Computed values

the homogeneous gas reaction Zn(C<sub>2</sub>H<sub>5</sub>)<sub>2</sub> + CH<sub>3</sub> → Zn(C<sub>2</sub>H<sub>4</sub>)(C<sub>2</sub>H<sub>5</sub>) + CH<sub>4</sub> (abstraction route) was studied in PW6B95-D3(BJ)//ωB97X-D3(BJ), where its ΔH<sub>rxn</sub> at 298 K equals -57.5 kJ mol⁻¹.